With rev-vdW-DF2, we obtain for Mo(NH)F2 on β-Mo2N(001) with both Mo and N atoms in the terminating layer a shortest molybdenum-molybdenum bond from adsorbate to surface of 2.71 angstrom, a minimum adsorbate–surface F–Mo distance of 2.07 angstrom, a minimum adsorbate–surface N–Mo distance of 2.02 angstrom, a maximum Mo-F bond length within the adsorbate of 2.09 angstrom, a Mo–N bond length in the adsorbate of 1.86 angstrom and a N–H bond length in the adsorbate of 1.02 angstrom.